When Cs2GeTe3 (C2/m) is calculated with r2SCAN+rVV10, the ρ is 4.54 g cm⁻³, the decomposition energy ΔEd (compound minus competing phases) is 14 meV per atom and the cohesion energy is 2.99 eV atom⁻¹.
When Sc9Ti3N13 (R3) is calculated with DFT-r2SCAN, the volume is 11.3 A^3/atom.
When zirconium germanate (ZrGeO4) (I4_1/a) is calculated with DFT-r2SCAN, the ε∞ (r2SCAN) is 4.54.
When Fe3AlSb (I4/m) is calculated with DFT-r2SCAN, the ρ is 6.53 g cm⁻³, the decomposition energy ΔEd (compound minus competing phases) is 98 meV per atom, the cohesion energy is 4.08 eV atom⁻¹ and the N(EF) is 0.37 per eV per atom.
We ran HSE06, with the vacuum from r2SCAN+rVV10 on the NbVO5(1 0 0) surface (Pnma) and found that its IP (HSE06) is 9.40 eV and its electron affinity χ of the lowest-energy surface calculated with HSE06 is 6.13 eV.
We ran the study of a defect (r2SCAN, against HSE06's band edges) on an interstitial H atom in BaNb2O4 (Pbcm) and found that its E_form (mid-gap Fermi level, growth conditions favoring the defect) is 0.68 eV.
When W4As3S8 (P-3) is calculated with DFT-r2SCAN, the ρ is 6.21 g cm⁻³, the decomposition energy ΔEd (compound minus competing phases) is 5 meV per atom and the cohesion energy is 4.98 eV atom⁻¹.
When Ca3Pd4Sn13 (Pm-3n) (slab: large) is calculated with DFT-r2SCAN (remark: −0.02 eV on another face), the DFT-r2SCAN adsorption energy of atomic hydrogen is 0.21 eV.
We ran DFT-HSE06 on NiCoTaTe2 (Pnma) and found that its calculated energy band gap is 0.00 eV.
We ran HSE06 (on a learned potential's structures, which DFT didn't relax again where its forces were small, with any size correction from that potential's own relaxations, and in HSE06's lattice) on Sr6SnO8 (Fm-3m) (ion: Cu, by: interstitial, directions: 1) (remark: here with no correction for the supercell's size) and found that its copper interstitial migration energy along the most favorable pathway (HSE06) is 2.46 eV.
We ran DFT-HSE06 on NaSbN2 (Pna2_1) and found that its calculated energy band gap is 2.73 eV.
We ran DFT-r2SCAN on CaScMg7Sn (P4/mmm) and found that its volume is 24.3 A^3/atom.
When the GaAl4N5(11-20) surface (R3m) is calculated with r2SCAN+rVV10, the surface energy σ is 2.59 J/m².
We ran DFT-r2SCAN on Mn3V3O8 (P2/c) and found that its largest atomic magnetic moment is 3.91 μ_B and its magnetization is 0.00 T.
We ran DFT-r2SCAN on half-Heusler TaIrGe and found that its volume is 17.9 A^3/atom.
We ran r2SCAN+rVV10 on the K2Ag(11-28) surface (P6_3/mmc) and found that its E_vac − EF is 2.31 eV.
When the Zn3Ga2Sn2SiN8(1 0 0) surface (Pc) is calculated with DFT-r2SCAN, the surface energy σ is 1.74 J/m².
We ran DFT-PBEsol on ReFeB4 (Pmma) and found that its net magnetic moment μ is 0.00 Bohr magnetons per atom.
We ran r2SCAN+rVV10 on BiZrTe2 (P2_1/m) and found that its ρ is 6.68 g cm⁻³, its decomposition energy ΔEd (compound minus competing phases) is 118 meV per atom, its cohesion energy is 4.06 eV atom⁻¹ and its N(EF) is 0.38 per eV per atom.
When the gamma-TiCu(0 0 1) surface (slab: large) is calculated with DFT-r2SCAN, the DFT-r2SCAN adsorption energy of atomic fluorine is -1.38 eV.
When a neutral O vacancy in MgAlBO4 (Pnma) is calculated with DFT-r2SCAN, the net magnetic moment of the vacancy supercell relative to the pristine supercell is 0.00 μ_B.
We ran DFT-HSE06 on pyrochlore Ca2Ru2O7 and found that its calculated min. direct gap is 0.85 eV.
When the La3Cu3Sb4(3 2 1) surface (I-43d) is calculated with DFT-r2SCAN (remark: may be polar), the surface energy σ is 1.06 J/m².
We ran r2SCAN+rVV10 on antimony thiophosphate (SbPS4) (P-1) and found that its shear modulus μ is 6 GPa and its elastic modulus is 15 GPa.
We ran DFT-r2SCAN on the spinel cadmium aluminate(1 0 0) surface and found that its surface energy σ is 1.45 J/m².
We ran DFT-r2SCAN on Nb2N3 (P-4m2) (face: (0 0 1)) and found that its (001) surface energy (lowest-energy termination) is 1.48 J/m² and its (001) work function for the energetically most favorable termination is 5.29 eV.
When Mg2FeIr2 (P4/nmm) is calculated with DFT-r2SCAN, the ρ is 10.91 g cm⁻³, the decomposition energy ΔEd (compound minus competing phases) is 58 meV per atom, the cohesion energy is 4.74 eV atom⁻¹ and the N(EF) is 0.43 per eV per atom.
We ran the study of a defect in DD-RSH-CAM (with r2SCAN+rVV10's lattice and size correction) on a missing S atom in Li4MgIn2GeTe2S6 (P2) and found that its DD-RSH-CAM donor transition level below the conduction band minimum is 1.78 eV and its depth of the deepest anion vacancy level from the nearest band edge (DD-RSH-CAM) is 1.06 eV.
We ran DFT-r2SCAN on NaV8S10 (Pmm2) and found that its volume is 17.4 A^3/atom.
When the (10-1) surface of Ti6BN3 (P21/m) is calculated with DFT-r2SCAN, the surface energy σ is 2.30 J/m².
When polonium monosulfide (PoS) (Cccm) is calculated with r2SCAN+rVV10, the decomposition energy ΔEd (compound minus competing phases) is 21 meV per atom and the N(EF) is 0.12 per eV per atom.
We ran DFT-HSE06 on CdZnP4 (C222_1) and found that its calculated min. direct gap is 2.21 eV and its calculated electronic band gap Eg with SOC included is 1.91 eV.